Simulation summary

With HSE, we obtain for SnRbAs (space group R3m, no. 160) (remark: without LO-TO splitting) a highest Γ-point phonon frequency of 218 cm-1.
With GGA-PBEsol, we obtain for ordered Ba₀.₂Ca₀.₈Te (space group C2/m, no. 12) (-3% biaxial strain parallel to (001)) a V/N of 31.9 Å³ per atom.
Calculations on CsKOsO4 (space group I-4) with HSE yield a bulk modulus B0 of 15 GPa.
With LMBJ, we obtain for CdSbP (space group C2, no. 5) (+1.5% axial strain along [100] at fixed cross-section) a calculated band-gap energy of 0.74 eV.